| compound | space group | system | theory | result |
|---|---|---|---|---|
| (101)-oriented YB$_{2}$C$_{2}$ surface | I4/mcm | thickness t = 12.7 Å | DFT-r2SCAN | work function Φ 3.08 eV |
| Sr2Ag2Ga | C2/c | - | PET-MAD-S 1.6 (machine-learned potential) | frequency of the lowest Γ-point optical mode (negative values denote imaginary frequencies) 57.18 1/cm |